According to r²SCAN, trigonal Rb2S3Sc6Se6 (P-31m) has a volume per atom of 25.3 A^3/atom.
According to the study of a defect (r2SCAN+rVV10, against HSE06's band edges), a Pd-on-Ag substitution in tetragonal AgCdLiS4Si (I-4) has a mid-gap defect formation energy in the most favourable chemical-potential limit of 1.29 eV.